crystal & space group & functional & remark & direct absorption onset at α = 1 μm⁻¹ [eV] & computed absorption onset energy minus bandgap [eV] & direct absorption onset at α = 10 μm⁻¹ [eV] & direct absorption coefficient at 589 nm [per μm] & ideal solar cell efficiency η (thickness L = 0.5 μm, direct absorption) [%] \\
\hline
K$_{2}$TlUCl$_{6}$ & C2/m & r²SCAN+U shifted to the HSE06 gap & - & 3.02 & 0.09 & 3.57 & 0.00 & 4.4 \\
ZnNiP$_{2}$O$_{7}$ & P2$_{1}$/c & r²SCAN+U shifted to the HSE06 gap & - & 5.84 & 0.17 & 7.20 & 0.00 & 0.0 \\
Tm2O2S & P-3m1 & r²SCAN shifted to the HSE06 gap & 4f levels left out & 4.79 & 0.61 & 5.66 & 0.00 & 0.0 \\
LiTlNpBr$_{5}$ & C2/c & r²SCAN+rVV10 shifted to the HSE06 gap & - & 3.77 & 0.23 & 4.94 & 0.00 & 0.4 \\